[r²SCAN + spin-orbit coupling] C12H20MgN2 (space group P-1): valence spin splitting = 0.00 meV, valence spin splitting coefficient α = 0.00 eV Å, conduction spin splitting = 0.00 meV, conduction spin splitting coefficient α = 0.00 eV Å
[r2SCAN] V6PtIn intermetallic (space group #200): mean Bader charge (V) = 0.57 e, mean Bader charge (Pt) = -2.27 e, mean Bader charge (In) = -1.14 e